According to PBEsol on HSE06 geometries, the (Te_{As} + O_{As}) complex in zinc-blende GaAs (space group F4̄3m) (charge +1, spin 1/2, about C1 symmetry, nucleus: Ga with 4 As at 2.45 Å, 4.05 Å from the atom with the most spin, the higher in isotropic coupling's size of 2 such) (remark: this charge is never the stable one) has a net spin on the atom (in its Voronoi cell) of 0.022 electrons.